DFT results

CeRh₂As₂ (space group P4/nmm)
functional: PBE
remark: doubtful
density of states within about 0.2 eV of the Fermi level: 1.349 states/eV per atom
spin polarisation near the Fermi level: 44.35 %

SnTiS₂Se₂, freestanding sheet
functional: PBEsol
density of states within about 0.2 eV of the Fermi level: 0.215 states/eV per atom